DFT results

According to HSEsol, AgPdSc2 (space group Fm-3m, cubic) has a density of states within about 0.2 eV of the Fermi energy of 0.525 states/eV per atom and an average band velocity magnitude at EF of 7.365 10⁵ m/s.
According to DFT (PBEsol), Au2Cu4Sn3 (space group C2/m, monoclinic) has a density of states within about 0.2 eV of the Fermi energy of 0.299 states/eV per atom.
At the DFT (PBEsol) level, GeInP (space group R3m, rhombohedral) (on the lattice of NaGeP) shows a density of states within about 0.2 eV of the Fermi energy of 0.326 states/eV per atom and an average band velocity magnitude at EF of 8.320 10⁵ m/s.
According to DFT (PBEsol), V4CrRu3 (space group P4/mmm) (on the lattice of V4CrFe3) has a density of states within about 0.2 eV of the Fermi energy of 0.897 states/eV per atom.
At the rSCAN level, Pt2TiW (space group Cmmm, orthorhombic) shows a density of states within about 0.2 eV of the Fermi energy of 0.575 states/eV per atom and an average band velocity magnitude at EF of 4.705 10⁵ m/s.
At the HSE06 hybrid DFT level, AuPtSb2 (space group P-3m1, trigonal) (on the lattice of PtAuBi2) shows a density of states within about 0.2 eV of the Fermi energy of 0.365 states/eV per atom and an average band velocity magnitude at EF of 7.524 10⁵ m/s.
According to r2SCAN meta-GGA, Cu3Ga2 (space group P-3m1, trigonal) has a density of states within about 0.2 eV of the Fermi energy of 0.242 states/eV per atom.
At the r²SCAN+rVV10 level, Ag3La2Pt3 (space group Amm2, orthorhombic) shows a density of states within about 0.2 eV of the Fermi energy of 0.459 states/eV per atom.
According to DFT (PBEsol), Al2MoTi3 (space group Cmmm, orthorhombic) (on the lattice of Ti3MoGa2) has a density of states within about 0.2 eV of the Fermi energy of 0.482 states/eV per atom, a Hill shear modulus of 60.97 GPa, a polycrystalline Young's modulus (Hill) of 161.8 GPa, a polycrystalline Poisson's ratio ν (Hill average) of 0.327, a vL (polycrystal) of 6.669 km/s and a transverse sound velocity vt of the polycrystalline aggregate of 3.382 km/s.
According to DFT-LDA, Au3Ta (space group I4/mmm, tetragonal) has a density of states within about 0.2 eV of the Fermi energy of 0.388 states/eV per atom and an average band velocity magnitude at EF of 5.326 10⁵ m/s.
At the HSE06 hybrid DFT level, PdPtSb2Yb2 (space group P-4m2, tetragonal) shows a density of states within about 0.2 eV of the Fermi energy of 0.577 states/eV per atom.
According to r2SCAN meta-GGA, CaAg4P2 (space group Cmmm) has a density of states within about 0.2 eV of the Fermi energy of 0.243 states/eV per atom.